Ga on As's site near the interface of pseudomorphic Al0.25Ga0.75As on GaAs(001), 4.9 Å from interface 1 on the Al0.25Ga0.75As side, at a site with 1 Al and 3 Ga nearest neighbours by hybrid DFT (HSE06) (remark: one site in one model; this method missed its lab check) -> vertical CTL from q = 0 to q = -1 with respect to the GaAs VBM 0.65 eV, Franck-Condon relaxation energy in charge state -1 after the vertical transition from 0 0.26 eV, vertical CTL from q = -1 to q = 0 with respect to the GaAs VBM 0.20 eV, Franck-Condon relaxation energy in charge state 0 after the vertical transition from -1 0.19 eV, offset ΔQ of the potential energy minima in the configuration coordinate diagram, 0/-1 3.3 amu^½ Å
an As dangling bond (backed by three Ga) near the interface of HfO2 on GaAs(110), 1.1 Å into the GaAs from interface 2, the lower (110) face of GaAs against HfO2 by hybrid DFT (HSE06) (remark: one site in one model; this method failed its lab check on Si and SiC) -> vertical CTL from q = 0 to q = -1 with respect to the GaAs VBM 0.69 eV, Franck-Condon relaxation energy in charge state -1 after the vertical transition from 0 0.57 eV, offset ΔQ of the potential energy minima in the configuration coordinate diagram, 0/-1 5.7 amu^½ Å